## amorphous Ga-Zn oxide (Ga:Zn = 2:1), Ga atom (bonded to 4 O; to 5 O without the defect; 2.30 Å from the defect) at an O vacancy holding two H (charge +2; as one H on metal and a hydroxyl; the missing O was bonded to 2 Ga and 2 Zn; nearest metals Ga at 1.7 Å, Ga at 2.3 Å, Zn at 2.4 Å, Zn at 2.5 Å and Ga at 3.5 Å)
DFT-r2SCAN results
remark: such values missed their lab check; a learned potential made the glass
quadrupole coupling C_Q of ⁷¹Ga: -15.1 MHz
field-gradient asymmetry η: 0.72

## a-InGaO (In:Ga = 1:2), Ga atom (bonded to 4 O; 2.30 Å from the defect) at an O vacancy holding two H (charge 0; as two H on metals; the missing O was bonded to 2 In and 1 Ga; nearest metals Ga at 1.9 Å, Ga at 2.7 Å, In at 2.9 Å, Ga at 3.2 Å and In at 3.3 Å)
DFT-r2SCAN results
remark: such values missed their lab check; a learned potential made the glass
quadrupole coupling C_Q of ⁷¹Ga: 20.6 MHz
field-gradient asymmetry η: 0.51

## a-In–Ga–Zn–O with cation ratio In:Ga:Zn = 2:3:1, Ga atom (bonded to 4 O; to 5 O without the defect; 2.40 Å from the defect) at an O vacancy (charge 0; the missing O was bonded to 1 In and 2 Ga; nearest metals In at 1.3 Å, Ga at 1.8 Å, Ga at 2.4 Å, In at 3.3 Å and Zn at 3.5 Å)
LAK on r2SCAN geometries results
remark: such values missed their lab check; a learned potential made the glass
quadrupole coupling C_Q of ⁷¹Ga: 25.1 MHz

## glassy Ga2O3, Ga atom (bonded to 4 O; 3.06 Å from the defect) at interstitial H (charge +1; as a hydroxyl; nearest metals Ga at 2.4 Å, Ga at 2.5 Å, Ga at 3.0 Å, Ga at 3.1 Å and Ga at 3.2 Å)
HSE06 on r2SCAN geometries results
remark: such values missed their lab check; a learned potential made the glass
quadrupole coupling C_Q of ⁷¹Ga: -15.6 MHz

## low-density a-InGaZnO4 model with ρ = 5.53 g·cm⁻³, Ga atom (bonded to 4 O; to 5 O without the defect; 2.42 Å from the defect) at an O vacancy (charge 0; the missing O was bonded to 2 In and 2 Ga; nearest metals Ga at 1.8 Å, In at 1.9 Å, Ga at 2.4 Å, In at 2.6 Å and Ga at 3.4 Å)
HSE06 on r2SCAN geometries results
remark: such values missed their lab check; a learned potential made the glass
quadrupole coupling C_Q of ⁷¹Ga: -21.2 MHz

## a-GaZnO (Ga:Zn = 5:1), Ga atom (bonded to 4 O; to 5 O without the defect; 3.54 Å from the defect) at interstitial H (charge -1; as H on metal; nearest metals Ga at 1.5 Å, Ga at 2.4 Å, Ga at 2.6 Å, Ga at 3.0 Å and Ga at 3.1 Å)
LAK on r2SCAN geometries results
remark: such values missed their lab check; a learned potential made the glass; usually not the lowest form at this charge
quadrupole coupling C_Q of ⁷¹Ga: -23.6 MHz

## amorphous In-Ga oxide (In:Ga = 1:1), Ga atom (bonded to 4 O at 1.83 to 1.87 Å), defect-free, quenched sample 8
r2SCAN with semicore states results
remark: such values missed their lab check; a learned potential made the glass
quadrupole coupling C_Q of ⁷¹Ga: -18.8 MHz

## a-InGaO (In:Ga = 1:5), Ga atom (bonded to 5 O at 1.92 to 2.03 Å), quenched sample no. 6, free of defects
r2SCAN with semicore states results
remark: such values missed their lab check; a learned potential made the glass; the sign means little, as η is near 1
quadrupole coupling C_Q of ⁷¹Ga: 18.3 MHz

## a-GaZnO (Ga:Zn = 1:1), Ga atom (bonded to 5 O at 1.81 to 2.02 Å), quenched sample no. 3, free of defects
LAK on r2SCAN geometries results
remark: such values missed their lab check; a learned potential made the glass
quadrupole coupling C_Q of ⁷¹Ga: -16.1 MHz

## amorphous In-Ga-Zn oxide (In:Ga:Zn = 1:4:1), Ga atom (bonded to 6 O at 1.90 to 2.21 Å), defect-free, quenched sample 8
LAK on r2SCAN geometries results
remark: such values missed their lab check; a learned potential made the glass
quadrupole coupling C_Q of ⁷¹Ga: 26.5 MHz

## a-In–Ga–Zn–O with cation ratio In:Ga:Zn = 3:2:1, Ga atom (bonded to 4 O; 3.74 Å from the defect) at an O vacancy (charge 0; the missing O was bonded to 3 In; nearest metals In at 1.7 Å, In at 2.0 Å, In at 2.3 Å, Ga at 3.0 Å and Ga at 3.5 Å)
HSE06 on r2SCAN geometries results
remark: such values missed their lab check; a learned potential made the glass
quadrupole coupling C_Q of ⁷¹Ga: -17.4 MHz